Compound	Symmetry	System	Theory	Remark	Result
TiC	#225	random substitution of carbon by hydrogen, 12.0 defects per 100 lattice sites, i.e. 24% of the C sublattice	GGA-PBEsol	-	shortest distance from H to the nearest H 2.88 Å; shortest distance from H to the nearest C 2.89 Å; shortest distance from H to the nearest Ti 2.04 Å; shortest distance from C to the nearest C 2.98 Å; shortest distance from C to the nearest Ti 2.01 Å; shortest distance from Ti to the nearest Ti 2.85 Å
4H-SiC	-	Si vacancy, 4H polytype, charge -1, spin 3/2, on the hexagonal site of Si, about C3v symmetry, nucleus: Si with 4 C at 1.89 Å, 4.66 Å from the atom with the most spin, mean of 3 alike	r²SCAN on HSE06 geometries	-	net spin on the atom (in its Voronoi cell) 0.005 electrons
an interstitial O2 molecule in amorphous InGaZnO4	-	at a site beside a void where it rests at charge 0 as a triplet O2 molecule, with O bonded to no metal, and O bonded to no metal, Fermi level at the conduction band minimum, against O2 gas	HSE	a learned potential made the glass; not checked against measurements, and a related check on crystals missed; without dispersion; one site in one model; includes a lasting rearrangement of the glass	formation energy (charge -1) -0.13 eV; formation energy (charge -2) -0.52 eV
Si	#227	ordered alloy with C substituting for 1 of 32 Si atoms, I4̄3m Si₃₁C cell, zero net charge, (111)[112̄] shear deformation with all other strains free to relax	RPBE	not checked against measurements; earlier instabilities weren't tested	ideal shear strength (first peak of the true stress) 7.74 GPa; engineering shear strain at the peak stress 28 %; change in the ideal shear strength from the pure host's -0.9 %
a-SiO₂ (4.1 OH/nm²)	-	reaction [C2H3O2]* + Ru(cymene)(chd) → [C2H3O2]Ru(cymene)* + chd (Ru(cymene)(chd) = (1,3-cyclohexadiene)(p-cymene)ruthenium) at a full inhibitor layer of acetic acid (bound by AcOH + OH* → C2H3O2* + H2O; 3.4 per nm²), less one molecule per cell,, 1.45 nm² supercell	rev-vdW-DF2//r²SCAN+rVV10	not checked against measurements; one patch of a glass that a learned potential made; the slab has a lower form	reaction energy (from the separated reactants to the separated products) 1.59 eV
Sc-doped wurtzite AlN with Sc on 8.33% of cation sites	-	film orientation (0001), -2% biaxial strain, single quasi-random Al₄₄Sc₄N₄₈ supercell, mono-domain	r²SCAN+rVV10	not checked against measurements	piezoelectric constant d33,f of a clamped film (along its normal) 3.38 pm/V
H-capped GaP(001)-2×2	-	reaction Al(CH3)3(g) + H* → Al(CH3)2* + CH4(g) (exchange with a surface group; the molecule's C atom bonds to the surface group's H atom, and the rest of the molecule stays on the surface) at a surface P atom, one H adsorbed on each dimer, 1.18 nm² slab cell	rev-vdW-DF2//r²SCAN+rVV10	not checked against measurements	adsorption energy before reaction (negative if bound) -0.92 eV; reaction energy (from the separated reactants to the separated products) -0.87 eV; reaction energy (from the separated reactants to the adsorbed products, before desorption) -1.06 eV; desorption energy of the gaseous product 0.18 eV
Hf₅GaSn₃	#193	r2SCAN-optimized geometry	GGA-PBEsol	-	mean Fermi velocity 3.71 ×10⁵ m/s